InGaZnO4 (amorphous, quench rate = 3 K/ps), O atom (bonded to 2 In, 1 Ga and 1 Zn; to 2 In and 1 Zn without the defect; 2.82 Å from the defect) at an O vacancy holding two H (charge +2; as one H on metal and a hydroxyl; the missing O was bonded to 3 In and 1 Zn; nearest metals In at 2.1 Å, In at 2.1 Å, In at 2.6 Å, Zn at 2.7 Å and Ga at 3.2 Å) / r2SCAN (remark: such values missed their lab check; a learned potential made the glass) / ¹⁷O quadrupole coupling constant (C_Q): -3.46 MHz / η (EFG): 0.72